Computed values

amorphous-phase InGaZnO4, O atom (bonded to 1 In, 1 Ga and 1 Zn; 3.33 Å from the defect) at interstitial H (charge -1; as a hydroxyl; nearest metals Ga at 2.3 Å, Ga at 2.5 Å, Zn at 2.8 Å, In at 2.9 Å and In at 3.0 Å) by r2SCAN (remark: not checked against measurements; a learned potential made the glass; it may ionize in a larger cell; metals trap two of the electrons, and in HSE06 such forms are almost never as stable as charge +1; includes a lasting rearrangement of the glass; without the cell's charged background, about 0.2 eV higher per unit of positive charge; with the core hole its sign may differ) => initial-state ΔBE(O 1s) vs. the O mean in the defect-free film -0.14 eV, O 1s BE shift (initial state only, same atom, defective minus pristine) -0.53 eV